{"formula": "tetragonal AcSbOS2", "sg": "P4/nmm", "xc": "r2SCAN+rVV10", "calculated band gap Eg [eV]": 0.4}
{"formula": "trigonal K3Cu2MgCl9", "sg": "P-3m1", "xc": "r2SCAN meta-GGA", "electron effective mass m* [mₑ]": 0.98}
{"formula": "cubic V6NiRu", "sg": "Pm-3", "xc": "r2SCAN meta-GGA", "average Bader volume per V atom [Å^3]": 11.1, "average Bader volume per Ni atom [Å^3]": 16.2, "average Bader volume per Ru atom [Å^3]": 20.5}
{"formula": "orthorhombic Sc6Rh5Sn", "sg": "Immm", "xc": "r2SCAN meta-GGA", "average Bader volume per Sc atom [Å^3]": 10.5, "average Bader volume per Rh atom [Å^3]": 24.3, "average Bader volume per Sn atom [Å^3]": 26.0}
{"formula": "monoclinic ordered Ca3BiAs0.5P0.5", "sg": "P21/c", "xc": "r2SCAN+rVV10 shifted to the HSE06 gap", "long-wavelength index of refraction": 3.00, "optical dielectric constant": 9.01, "RI at 589 nm": 4.11, "Δn(λ → ∞)": 0.077, "Δn at 589 nm": 0.207, "direct-transition absorption onset at α = 1 × 10⁴ cm⁻¹ [eV]": 1.53}
{"formula": "orthorhombic YCo2CP", "sg": "Cmcm", "xc": "r2SCAN meta-GGA", "formation energy from the elements [eV per atom]": -0.6}
{"formula": "Y2SnTe", "sg": "R-3m", "xc": "r2SCAN+rVV10", "DOS(EF) [per eV per atom]": 0.16}
{"formula": "SnSeS", "sg": "P63mc", "xc": "r2SCAN+rVV10", "Pugh ratio (K/G)": 1.55, "longitudinal sound velocity [km/s]": 3.51, "S-wave velocity VS [km/s]": 2.06, "Debye-averaged speed of sound [km/s]": 2.29, "Debye temp. [K]": 234, "minimal lattice thermal conductivity (k_min) [W/m-K]": 0.50}